First-principles data

According to revPBE+D3(BJ), a sheet of SnCuO2 (P4mm) (3 layers) (remark: doubtful) has a work function Φ of 5.13 eV. At the PBEsol level, the point defect Ga_Ge (3-fold site) in Ge2Pd6Si (P-6) (with 16.7% gallium) shows an electronic DOS in a window of about ±0.4 eV centered on the Fermi energy of 0.253 states/eV per atom. At the PBE level, the (110) facet of Au (slab thickness = 13.2 Å) shows an electronic DOS in a window of about ±0.2 eV centered on the Fermi energy of 0.326 states/eV per atom. At the rVV10 level, S2Te2WZr (P-6m2) shows an electronic DOS in a window of about ±0.4 eV centered on the Fermi energy of 0.557 states/eV per atom. According to vdW-DF-C09, the point defect Hf_Zr (site 2 of 2) in MoN4Zr3 (P-6m2) (1 out of 12) has an electronic DOS in a window of about ±0.4 eV centered on the Fermi energy of 0.527 states/eV per atom. According to PET-OMat-S (machine-learned potential), Fe2CoNi (Pmmm) has an arithmetic mean of the Voigt and Reuss shear moduli of 46.52 GPa, a Young's modulus E in the Hill approximation of 126.4 GPa, a ν (Hill average) of 0.358, a longitudinal sound velocity v_l (polycrystalline) of 4.989 km/s, a polycrystalline transverse sound velocity of 2.345 km/s and an elastic Debye temperature θ_D of 350.7 K. At the RPBE level, the point defect C_N in rock-salt HfN (1 out of 16) shows an electronic DOS in a window of about ±0.4 eV centered on the Fermi energy of 0.288 states/eV per atom. At the PBEsol level, the (110) surface of WGeSi (Cmcm) (12.1 Å film) shows a computed energy band gap of 0.00 eV. At the PBE level, the point defect Si_Ga (4-fold site) in Ga3Rb (F222) (1 out of 18) shows a ΔE_sub of 0.71 eV. According to PBE, a (001) slab of GaPt (≈8 Å thick, Pt → Co substitution at the outermost Pt sites) has a work function Φ of 4.67 eV. According to PBE, a two-dimensional structure of BC15 (pair in the far arrangement) (remark: doubtful: it includes the strain energy of another functional's geometry) has a defect–defect interaction energy (negative if attractive) of -0.124 eV. According to HSE06@PBE, the (0001) facet of beta-N4Si3 (P63/m) (slab thickness = 7.3 Å) has an ionization potential (IP) of 6.69 eV.